First-principles data

At the hybrid DFT (HSE06) level, a neutral Al vacancy defect (VAl) in Ti4CrAlN2 (P-6m2) (supercell size: 32 atoms) shows a net μ_spin per cell of 15.45 μ_B and a maximum local spin moment of 3.328 μ_B.